MnZn2O3 (space group Cm) by PBEsol -> Mn-site bond length averaged over the 4 nearest neighbours 2.016 Å